crystal  case  method  remark  BE(C 1s) − BE(C 1s of C bound to 3 H and one N in gas-phase HfCp(NMe2)3) [eV]
α-cristobalite SiO2(101) surface with 4.9 single silanol groups per nm²  C atom (in C9H17HfN2; bonded to 3 H and N; one of 4 alike) of the adsorbed product of the step O-H* + HfCp(NMe2)3 → O-Hf(C5H5)(NMe2)2* + HNMe2, adsorption density 0.61 nm⁻²  HSE06 ΔSCF on r2SCAN+rVV10 geometries  not checked against measurements; the product may have lower forms  0.36